compound & symmetry & case & functional & remark & result \\
\hline
tetragonal Sc$_{5}$Ag$_{4}$Tl & P4/mmm & - & DFT (r2SCAN) & - & volume 20.6 Å³ per atom \\
TiCu2F8 & P-3m1 & - & hybrid DFT (HSE06) & - & calculated band gap 4.13 eV \\
tetragonal Rb$_{2}$CdF$_{2}$Cl$_{2}$ & I4/mmm & (100)-oriented surface, 6.9 Å slab & r2SCAN+D3(BJ)-ATM & - & surface energy 0.39 J/m² \\
IrNi2 & I4/mmm & - & hybrid DFT (HSE06) & - & density of states within about 0.4 eV of the Fermi level 0.883 states/eV per atom \\
Fe2Pt5Ni3 & P4/mmm & Ir substituting for Pt (site 2 of 3), 20% Ir & r2SCAN+rVV10 & - & density of states within about 0.4 eV of the Fermi level 0.895 states/eV per atom; spin polarisation near the Fermi level -43.20 %; net spin moment of the cell 11.41 μB; largest spin moment on one atom 3.291 μB \\
tetragonal TiTaSn$_{4}$ & I4/mcm & $\mathrm{Zr_{Ta}}$, sublattice concentration 1/4 & WC & - & density of states within about 0.4 eV of the Fermi level 0.724 states/eV per atom \\
fcc nickel & - & $\mathrm{Sn_{Ni}}$, sublattice concentration 1/27 & DFT (r2SCAN) & doubtful & net spin moment of the cell 17.91 μB \\
tetragonal TaCo$_{3}$ & I4/mmm & (100)-oriented surface, 7.2 Å slab & SevenNet-0 (machine-learned potential) & - & surface energy 2.29 J/m² \\
tetragonal perovskite potassium niobium oxide & - & $\mathrm{Hf_{Nb}}$, sublattice concentration 1/6 & DFT-PBEsol & doubtful: the moment doesn't fit the electron count, so bands are partly filled on this k-mesh & calculated widest gap near the Fermi level 1.929 eV; calculated gap between filled and empty levels 0.000 eV \\
HfZr$_{3}$Nb & - & (010)-oriented film, roughly 14 angstroms thick, using the ordered phase's crystallographic axes, outermost zirconium atoms replaced by titanium & HSE03 & - & density of states within about 0.2 eV of the Fermi level 1.135 states/eV per atom \\
trigonal NiAgCu$_{2}$Al$_{6}$ & P3m1 & - & EAM (force field) & - & elastic constant C11 81.93 GPa; elastic constant C12 95.38 GPa; elastic constant C13 63.12 GPa; elastic constant C33 118.3 GPa; elastic constant C44 8.47 GPa \\
tetragonal ordered Zr$_{0.5}$Ti$_{0.5}$CuSi$_{2}$ & P4mm & $\mathrm{Si_{Cu}}$ (q = 0), 32-site supercell & DFT (r2SCAN) & - & mean outward shift of the defect site's first shell of neighbours 0.012 Å; largest shift of a host atom 0.127 Å \\